Within RPBE on r2SCAN geometries, Y migration by the vacancy mechanism in Ti2AlC in P63/mmc (on Al's site, paired with a vacancy of Al) (remark: not checked against measurements) is found to have a solute–vacancy binding energy (positive = attractive) of -0.02 eV.